Calculated properties

Q: What does DFT-PBEsol give for the Zr₂NbN₃(10-10) surface in P-3m1 (film 11.0 angstroms in thickness)?
A: The surface energy is 2.67 J/m2.

Task: estimate the DFT-PBEsol result for the In(Si) defect (site 1 of 2) in ordered Hf₀.₅Ti₀.₅SiC₂ in P3m1 (on 1 of 8 sublattice sites).
Answer: substitution energy 2.80 eV